Calculated properties

When Ba₃FeSb₃ [Cmce] is calculated with DFT-PBE, the net magnetic moment μ is 0.0 μB per atom.
When Sr₂HfMnO₆ [P4/mmm] (-1.2% biaxial strain parallel to (001)) is calculated with DFT-PBEsol (remark: not the ground state), the net magnetic moment μ is 0.3 μB per atom.
When La₂FeScO₆ [P4/mmm] is calculated with MS2, the net magnetic moment μ is 0.1 μB per atom.
We ran DFT-PBEsol on Mn₃NiCu₂Al₆ [P2/m] and found that its net magnetic moment μ is 0.5 μB per atom.
When VZrS₂Se₂ [P3m1] is calculated with DFT-r2SCAN, the net magnetic moment μ is 0.2 μB per atom.
When Rb₃Co₂Nb₃O₁₂ [P-62m] is calculated with DFT-r2SCAN, the net magnetic moment μ is 0.0 μB per atom.
When Na₄RuIrO₆ [C2] (+0.5% [100] uniaxial strain) is calculated with HSE06@PBE, the net magnetic moment μ is 0.2 μB per atom.
We ran DFT-PBE on CoZnO₂ [P3m1] (remark: not the ground state) and found that its net magnetic moment μ is 0.8 μB per atom.